Simulation summary

Mn3V3O8 [P-1] | r2SCAN meta-GGA | site magnetic moment (max.): 3.90 μ_B | magnetisation μ_0M: 0.31 T | lowest energy among non-FM spin configurations, referenced to FM: -36.5 meV per magnetic atom
HfTi3C2S3 [R3m] | r2SCAN meta-GGA (remark: the magnetic order is undecided) | site magnetic moment (max.): 0.11 μ_B | magnetisation μ_0M: 0.03 T | magnitude of the spin polarization at the Fermi level: 1 % | lowest energy among non-FM spin configurations, referenced to FM: 1 meV per magnetic atom
LiRh3O6 [Cm] | r2SCAN meta-GGA (remark: the magnetic order is undecided) | site magnetic moment (max.): 0.39 μ_B | magnetisation μ_0M: 0.00 T | magnitude of the spin polarization at the Fermi level: 0.00 % | lowest energy among non-FM spin configurations, referenced to FM: -2 meV per magnetic atom
Na2La7 [P-3m1] | r²SCAN+rVV10 | site magnetic moment (max.): 0.19 μ_B | magnetisation μ_0M: 0.00 T | magnitude of the spin polarization at the Fermi level: 0.00 % | lowest energy among non-FM spin configurations, referenced to FM: -59 meV per magnetic atom
NiFeTi2O6 [P1] | r²SCAN+U | site magnetic moment (max.): 3.40 μ_B | magnetisation μ_0M: 0.00 T | lowest energy among non-FM spin configurations, referenced to FM: -2 meV per magnetic atom
Ti6Sn2H [I4/mmm] | r2SCAN meta-GGA | site magnetic moment (max.): 0.68 μ_B | magnetisation μ_0M: 0.00 T | magnitude of the spin polarization at the Fermi level: 0.00 % | lowest energy among non-FM spin configurations, referenced to FM: -60 meV per magnetic atom
Ba5Ru2O9I2 [P63/mmc] | r2SCAN meta-GGA | site magnetic moment (max.): 1.42 μ_B | magnetisation μ_0M: 0.00 T | lowest energy among non-FM spin configurations, referenced to FM: -22 meV per magnetic atom
KGd3O4Br2 [P4/mmm] | r²SCAN+rVV10 (remark: the magnetic order is undecided) | site magnetic moment (max.): 6.89 μ_B | magnetisation μ_0M: 0.41 T | lowest energy among non-FM spin configurations, referenced to FM: -4 meV per magnetic atom